r2SCAN predicts that HfSn2GeO8 (Pmmm) has a heat of formation of -2.26 eV atom⁻¹.
SevenNet-l3i5 (machine-learned potential) gives SnO2 (C2/m) a max. Γ phonon freq. (computed cell) of 702.2 cm⁻¹.
PBEsol gives ordered In0.25Al0.75As (Amm2) (remark: doubtful) a mean high-frequency relative permittivity of 10.55 and a n_avg (long-wavelength limit, mean over directions) of 3.248.
r2SCAN predicts that LaZn2Ga3 (P6/mmm) has an ab-plane electron-phonon resistivity at 300 K of 17.77 μΩ-cm, a c-axis resistivity due to electron-phonon scattering at 300 K of 18.88 μΩ-cm, a λ of 0.659 and an electronic MFP λe (T = 300 K) of 7.340 nm.